Simulation summary

- tetragonal Bi₂SnLa₄ in I4̄2d: r²SCAN+rVV10 bulk modulus 52 GPa
- monoclinic CoLu₂Ge₆ in C2/m: r2SCAN bulk modulus 103 GPa
- tetragonal Zn₄TeSe₃ in I4̄2m: r²SCAN+rVV10 bulk modulus 63 GPa
- monoclinic HfTl₂Te₃ in P2₁/m: r²SCAN+rVV10 bulk modulus 30 GPa
- orthorhombic RuCeC₂ in Amm2: r2SCAN bulk modulus 155 GPa
- tetragonal Cu₂Ta₃ in I4/mmm: r2SCAN bulk modulus 195 GPa
- monoclinic BiAlB₂O₆ in C2: r2SCAN bulk modulus 29 GPa
- orthorhombic Cu₂GeSe₂S in Imm2: r2SCAN bulk modulus 71 GPa
- spessartine (Al₂Mn₃Si₃O₁₂): r²SCAN+U bulk modulus 179 GPa; vs experiment: bulk modulus 174 GPa (spessartine, 298 K)
- Li4SrCa2Si2N6 in C2/m: r2SCAN bulk modulus 104 GPa
- hexagonal Zn₄Zr₅ in P6₃/mcm: r2SCAN bulk modulus 103 GPa
- K4OBr2 in I4/mmm: r2SCAN bulk modulus 18 GPa
- monoclinic VNbSi₄ in P2: r2SCAN bulk modulus 184 GPa
- Ruddlesden-Popper Mn₂K₃F₇: r²SCAN+U bulk modulus 55 GPa
- tetragonal SnAl₂MgAs₄ in I4̄2m: r²SCAN+rVV10 bulk modulus 66 GPa
- PbSb2O6-type strontium metaantimonate: r2SCAN bulk modulus 102 GPa
- tetragonal VF₂ (vanadium(II) fluoride) in P4₂/mnm: r2SCAN bulk modulus 109 GPa
- GdSF in P4/nmm: r2SCAN bulk modulus 111 GPa
- Ag3TiSe4 in P-43m: r2SCAN bulk modulus 23 GPa
- orthorhombic Bi₃Sc₄Te in Pmm2: r²SCAN+rVV10 bulk modulus 66 GPa
- hexagonal Al₃IrSc₃Ge₂ in P6̄2m: r2SCAN bulk modulus 115 GPa
- MnZnGa in P63/mmc: r²SCAN+rVV10 bulk modulus 91 GPa
- orthorhombic Nb₅B₆ in Cmmm: r2SCAN bulk modulus 280 GPa
- rhombohedral Pt₂La₃ in R3̄: r2SCAN bulk modulus 64 GPa